| Formula | System | Theory | Remark | G_ads (harmonic), 10 Pa, 200 °C [eV] | G_ads (harmonic), 10 Pa, 300 °C [eV] | G_ads (harmonic), 10 Pa, 400 °C [eV] |
|---|---|---|---|---|---|---|
| Ni(Me-amd)2 adsorbed on Al-terminated Ni2Al3(10-11) | Me-amd: N,N'-dimethylacetamidinate | r²SCAN+rVV10//rev-vdW-DF2 | the same calculation in rev-vdW-DF2 missed its lab check on binding energies; some starts fell apart, so it may be short-lived | -3.88 | -3.52 | -3.16 |